Crystal  System  Theory  Remark  Result
aqueous [MoCl2(OH)2(H2O)2]⁻ ion  octahedrally coordinated, quartet spin state  ωB97M-V/SMD//B3LYP-D4 with 12 explicit outer waters  -  net IAO charge on the outer-sphere waters -0.17 e
4H-silicon carbide  (N(i)–P(Si)) defect complex, 4H polytype, charge +1, spin 1/2, on the quasi-cubic site of Si, about C1 symmetry, nucleus: Si with 1 N at 1.72 Å and 3 C at 1.84 to 1.91 Å, 2.53 Å from the atom with the most spin, mean of 2 alike  DD-PBE0 on HSE06 geometries  -  Voronoi spin population of the atom 0.024 electrons
gas-phase bond cleavage of the IrBr cation yielding Ir + Br⁺  -  ωB97M-V//ωB97X-D3(BJ)  not checked against measurements; includes a large, rough spin-orbit shift  D(0 K) 5.86 eV
(111) face of TiN with a full O adlayer, one-third H-capped, occupying the positions of the missing next N layer  N atom (in F2N; bonded to 2 F, and to Ti of the surface) of reacted NF3 (split into F2N (on Ti) and F (on Ti)), surface coverage 1.08 nm⁻²  r2SCAN ΔSCF on r2SCAN+rVV10 geometries  not checked against measurements; an idealized termination; other products may be lower  N 1s chemical shift from nitrogen bonded to 3 F in the free NF3 molecule, vacuum-referenced by adding the adsorbate-free surface's work function -9.97 eV; N 1s binding-energy shift excluding final-state relaxation, with the pre-adsorption surface work function added (reference: N bonded to 3 F in gas-phase NF3) -5.03 eV; relaxation contribution to the N 1s chemical shift relative to N bonded to 3 F in the free NF3 molecule, after addition of the adsorbate-free substrate's work function -4.94 eV